DFT results

Cs2BeSnTe4 in C2/c, temperature: 300 by Boltzmann equation in PET-MAD, on a structure that the potential relaxed and DFT didn't => average phonon thermal conductivity at 300 K from Boltzmann transport with an ML potential 0.35 W/mK, lattice thermal conductivity along the most conductive direction at 300 K from the Boltzmann transport equation with a machine-learned potential 0.44 W/mK, MLIP-BTE phonon thermal conductivity at 300 K, minimised over all directions 0.22 W/mK, max/min LTC anisotropy at 300 K (MLIP-BTE) 2.01, mean lattice contribution to the thermal conductivity at 300 K with all elements monoisotopic (Boltzmann equation, machine-learnt potential) 0.35 W/mK, average phonon linewidth-to-frequency ratio at 300 K from the Boltzmann transport equation with a machine-learned interatomic potential 3.41 %
Ba2ScTaO6 in Fm-3m, temperature: 300 by Boltzmann equation in PET-MAD, on a structure that the potential relaxed and DFT didn't => average phonon thermal conductivity at 300 K from Boltzmann transport with an ML potential 7.68 W/mK, lattice thermal conductivity along the most conductive direction at 300 K from the Boltzmann transport equation with a machine-learned potential 7.68 W/mK, MLIP-BTE phonon thermal conductivity at 300 K, minimised over all directions 7.68 W/mK, max/min LTC anisotropy at 300 K (MLIP-BTE) 1.00, mean lattice contribution to the thermal conductivity at 300 K with all elements monoisotopic (Boltzmann equation, machine-learnt potential) 7.71 W/mK, average phonon linewidth-to-frequency ratio at 300 K from the Boltzmann transport equation with a machine-learned interatomic potential 1.84 %